Calculated properties

transition-state theory on optB88-vdW//r2SCAN+rVV10 (no better than guessing on published processes) run on Cu(111) (clean) vs. a-HfO2 (6.7 OH nm⁻²), initial uptake of pentakis(dimethylamido)tantalum with no inhibitor, under 10 Pa of precursor (remark: r2SCAN+rVV10 missed its lab check on sticking probabilities; first steps on ideal surfaces, not a film's selectivity; one patch of a glass that a learned potential made; this approach missed its lab check on selectivity; uptake on Cu(111) may be too high; uptake on HfO2 may be too high) finished: log10 of the uptake rate ratio of Cu(111) to HfO2 at 150 °C = 0.0, log10 of the uptake rate ratio of Cu(111) to HfO2 at 250 °C = -0.1, log10 of the uptake rate ratio of Cu(111) to HfO2 at 350 °C = -0.5